Q: What does r²SCAN give for C3P3Ti2V4 (space group C2/c)?
A: The resistivity times mean free path along worst axis is 25.6 ×10⁻¹⁶ Ω m².

Task: estimate the r²SCAN result for Ag5Te4 (space group P-1).
Answer: resistivity times mean free path along worst axis 57.3 ×10⁻¹⁶ Ω m²

Q: What does r²SCAN give for Fe2IrTi (space group P4/mmm)?
A: The resistivity times mean free path along worst axis is 17.8 ×10⁻¹⁶ Ω m² and the spin polarisation of current is -48 %.

Q: What does r²SCAN give for CaInPt (space group P-62m)?
A: The resistivity times mean free path along worst axis is 19.7 ×10⁻¹⁶ Ω m².

Task: estimate the r²SCAN result for CdK2Tl3 (space group Cm).
Answer: resistivity times mean free path along worst axis 66.9 ×10⁻¹⁶ Ω m²

Q: What does r²SCAN give for Ag2Au4Zn3 (space group C2/m)?
A: The resistivity times mean free path along worst axis is 12.6 ×10⁻¹⁶ Ω m².

Q: What does r²SCAN give for AgGa11In (space group C2/m)?
A: The resistivity times mean free path along worst axis is 12.7 ×10⁻¹⁶ Ω m².

Q: What does r²SCAN give for Al2Pd2Pt3 (space group C2/m)?
A: The resistivity times mean free path along worst axis is 13.1 ×10⁻¹⁶ Ω m².

Task: estimate the r²SCAN result for Cu2LiP2Sm (space group P-3m1).
Answer: resistivity times mean free path along worst axis 80.3 ×10⁻¹⁶ Ω m²

Q: What does r²SCAN give for Pd5RhSc6 (space group Cmmm)?
A: The resistivity times mean free path along worst axis is 9.86 ×10⁻¹⁶ Ω m².

Task: estimate the r²SCAN result for CrRuIr6 (space group P4/mmm).
Answer: resistivity times mean free path along worst axis 7.55 ×10⁻¹⁶ Ω m²

Task: estimate the r²SCAN result for Y4CoIn3 (space group P4/mmm).
Answer: resistivity times mean free path along worst axis 74.8 ×10⁻¹⁶ Ω m² and spin polarisation of current 29 %